DFT results

| Crystal | Symmetry | Method | Remark | Directionally averaged hole effective mass (harmonic mean) [m_0] |
|---|---|---|---|---|
| Rb2Al2As2O7 | Imm2 | r2SCAN meta-GGA | doubtful | 2.378 |
| Ba6HfTiO10 | I-42m | PBE+U | doubtful | 1.316 |